{"formula": "rhombohedral Ni5MgSc", "sg": "R3m", "xc": "r2SCAN meta-GGA", "remark": "the magnetic order is undecided", "net moment [μB per atom]": 0.16}
{"formula": "monoclinic AuYF6", "sg": "C2", "xc": "r2SCAN meta-GGA", "net moment [μB per atom]": 0.00}
{"formula": "Ru2VSi", "sg": "Fm-3m", "xc": "r2SCAN meta-GGA", "remark": "the magnetic order is undecided", "net moment [μB per atom]": 0.00}
{"formula": "triclinic Ta2NdRbO6", "sg": "P1", "xc": "r2SCAN meta-GGA", "remark": "4f moments left out; the magnetic order is undecided", "net moment [μB per atom]": 0.01}
{"formula": "orthorhombic NbBaRbO4", "sg": "P212121", "xc": "r2SCAN meta-GGA", "net moment [μB per atom]": 0.00}
{"formula": "orthorhombic AlAuCaO4", "sg": "P212121", "xc": "r2SCAN meta-GGA", "net moment [μB per atom]": 0.00}
{"formula": "rhombohedral Ta3C", "sg": "R-3m", "xc": "r2SCAN meta-GGA", "net moment [μB per atom]": 0.00}
{"formula": "triclinic La2SiO4", "sg": "P1", "xc": "r2SCAN meta-GGA", "net moment [μB per atom]": 0.00}
{"formula": "Ni2TiSiO6", "sg": "Pm", "xc": "r²SCAN+U", "remark": "the magnetic order is undecided", "net moment [μB per atom]": 0.05}
{"formula": "trigonal SnYbPbTe3", "sg": "P3m1", "xc": "r²SCAN+rVV10", "net moment [μB per atom]": 0.00}
{"formula": "triclinic NbAg2O3", "sg": "P-1", "xc": "r2SCAN meta-GGA", "net moment [μB per atom]": 0.00}
{"formula": "monoclinic Mn2MgLi5N3S", "sg": "Pc", "xc": "r2SCAN meta-GGA", "net moment [μB per atom]": 0.00}
{"formula": "monoclinic NbCrYO6", "sg": "P21/c", "xc": "r²SCAN+U", "net moment [μB per atom]": 0.22}
{"formula": "trigonal ZrAu2Pt2O5", "sg": "P-3m1", "xc": "r2SCAN meta-GGA", "remark": "the magnetic order is undecided", "net moment [μB per atom]": 0.02}
{"formula": "tetragonal PbMgBa", "sg": "P4/nmm", "xc": "r2SCAN meta-GGA", "net moment [μB per atom]": 0.00}
{"formula": "hexagonal In2BaO4", "sg": "P63/mmc", "xc": "r²SCANh", "net moment [μB per atom]": 0.00}